Simulation summary

With PBEsol, we obtain for tetragonal Sn4S5 [I4/m] a formation energy of -0.43 eV/atom.